Ruddlesden-Popper Sr2TiO4 ((001) film at +1% biaxial strain, space group I4/mmm, the ideal Ruddlesden-Popper cell's axes a ≤ b, single domain at 0 K and fixed strain) was studied in DFT-PBEsol (remark: the same calculation in r2SCAN+rVV10 missed its lab check), where its permittivity between fields of ±1 MV/cm (normal to the film) equals 18.8, its polarization induced by 1 MV/cm (normal to the film) equals 1.57 μC/cm² and its energy density stored at 1 MV/cm (normal to the film) equals 0.77 J/cm³. Within DFT-PBEsol, rutile-type TiO2 with 1 Mg and 1 W substituted on the Ti sublattice per 8-formula-unit cell (energetically most favorable arrangement found, no external stress, P1 space group, axes of the rutile parent cell with a ≤ b, single-domain fixed-cell response at 0 K) (remark: the same calculation in r2SCAN+rVV10 missed its lab check; seems to include a switch that may be irreversible; the cell is polar, so this may be a frozen ferroelectric's response; undoped rutile TiO2 comes out much too soft) is found to have a permittivity between fields of ±1 MV/cm (along b) of 146, a polarization induced by 1 MV/cm (along b, in the stiffer sense) of 9.60 μC/cm², an energy density stored at 1 MV/cm (along b, in the stiffer sense) of 4.91 J/cm³, a polarization induced by 1 MV/cm (along b, in the softer sense) of 16.08 μC/cm² and an energy density stored at 1 MV/cm (along b, in the softer sense) of 4.40 J/cm³. perovskite GdScO3 ((001) film at -3% biaxial strain, space group P21/m, pseudocubic axes a ≤ b, single domain at 0 K and fixed strain) was studied in r²SCAN+rVV10 with PBEsol's Born charges and ε∞ (remark: not checked against measurements), where its permittivity between fields of ±1 MV/cm (normal to the film) equals 29.2, its polarization induced by 1 MV/cm (normal to the film) equals 2.50 μC/cm² and its energy density stored at 1 MV/cm (normal to the film) equals 1.24 J/cm³. Within r²SCAN+rVV10 with PBEsol's Born charges and ε∞, anatase TiO2 with 1 W for Ti and 2 N for O in 8 formula units (lowest arrangement found, stress-free, space group Cm, the ideal anatase cell's axes a ≤ b, single domain at 0 K and fixed strain) (remark: this method missed its lab check) is found to have a permittivity between fields of ±1 MV/cm (along b) of 56.4, a polarization induced by 1 MV/cm (along b, in the stiffer sense) of 4.64 μC/cm², an energy density stored at 1 MV/cm (along b, in the stiffer sense) of 2.27 J/cm³, a polarization induced by 1 MV/cm (along b, in the softer sense) of 5.18 μC/cm² and an energy density stored at 1 MV/cm (along b, in the softer sense) of 2.63 J/cm³. the perovskite compound SrSnO3 (film orientation: (001), biaxial strain: -1%, space group: P21/m, axes: pseudocubic with a ≤ b, single domain, fixed strain, 0 K) was studied in DFT-PBEsol (remark: not checked against measurements), where its permittivity between fields of ±1 MV/cm (normal to the film) equals 17.3, its polarization induced by 1 MV/cm (normal to the film) equals 1.44 μC/cm² and its energy density stored at 1 MV/cm (normal to the film) equals 0.72 J/cm³. TiO2 crystallized in the anatase phase ((001) film strained 50% of the way to the lattice of SrVO3, space group I41/amd, the ideal anatase cell's axes a ≤ b, single domain at 0 K and fixed strain) was studied in DFT (LDA) (remark: the same calculation in r2SCAN+rVV10 missed its lab check), where its permittivity between fields of ±1 MV/cm (normal to the film) equals 27.3, its polarization induced by 1 MV/cm (normal to the film) equals 2.33 μC/cm² and its energy density stored at 1 MV/cm (normal to the film) equals 1.16 J/cm³. Within DFT-PBEsol, the rutile phase of TiO2 ((100) film at -2% biaxial strain, space group Pnnm, the ideal rutile cell's axes, single domain at 0 K and fixed strain) (remark: the same calculation in r2SCAN+rVV10 missed its lab check; undoped rutile TiO2 comes out much too soft) is found to have a permittivity between fields of ±1 MV/cm (normal to the film) of 228, a polarization induced by 1 MV/cm (normal to the film) of 20.12 μC/cm² and an energy density stored at 1 MV/cm (normal to the film) of 8.56 J/cm³. the RP-type layered perovskite Ca3Hf2O7 ((001) film at +2% biaxial strain, space group Cmc21, the ideal Ruddlesden-Popper cell's axes a ≤ b, single domain at 0 K and fixed strain) was studied in DFT-PBEsol (remark: not checked against measurements), where its permittivity between fields of ±1 MV/cm (normal to the film) equals 18.8, its polarization induced by 1 MV/cm (normal to the film) equals 1.58 μC/cm² and its energy density stored at 1 MV/cm (normal to the film) equals 0.79 J/cm³. a rutile TiO2 supercell (8 formula units) containing 1 oxygen vacancy and 2 Dy substituting for Ti (lowest-energy configuration found, relaxed at zero stress, space group Imm2, ideal rutile axes a ≤ b, single domain, clamped, 0 K) was studied in DFT (LDA) (remark: the same calculation in r2SCAN+rVV10 missed its lab check; undoped rutile TiO2 comes out much too soft), where its permittivity between fields of ±1 MV/cm (along c) equals 40.3, its polarization induced by 1 MV/cm (along c) equals 3.48 μC/cm² and its energy density stored at 1 MV/cm (along c) equals 1.72 J/cm³. the rutile phase of TiO2 (film orientation: (101), in-plane lattice: clamped to RuO2, space group: P21/c, axes: ideal rutile cell, single domain, temperature: 0 K, fixed strain) was studied in r²SCAN+rVV10 with PBEsol's Born charges and ε∞ (remark: this method missed its lab check; undoped rutile TiO2 comes out much too soft), where its permittivity between fields of ±1 MV/cm (normal to the film) equals 249, its polarization induced by 1 MV/cm (normal to the film) equals 21.92 μC/cm² and its energy density stored at 1 MV/cm (normal to the film) equals 9.76 J/cm³. rocksalt-structured BeO (stress-free, space group Fm-3m, pseudocubic axes a ≤ b ≤ c, single domain at 0 K and fixed strain) was studied in DFT (LDA) (remark: not checked against measurements; the rock-salt cell is probably only metastable; the soft mode is very sensitive to the pseudopotentials), where its permittivity between fields of ±1 MV/cm (along c) equals 167, its polarization induced by 1 MV/cm (along c) equals 14.72 μC/cm² and its energy density stored at 1 MV/cm (along c) equals 6.34 J/cm³. rutile TiO2 with 2 In for Ti and 2 Cl for O in 8 formula units (lowest arrangement found, stress-free, space group Imma, the ideal rutile cell's axes a ≤ b, single domain at 0 K and fixed strain) was studied in DFT-PBEsol (remark: the same calculation in r2SCAN+rVV10 missed its lab check; undoped rutile TiO2 comes out much too soft), where its permittivity between fields of ±1 MV/cm (along b) equals 128, its polarization induced by 1 MV/cm (along b) equals 11.23 μC/cm² and its energy density stored at 1 MV/cm (along b) equals 4.60 J/cm³.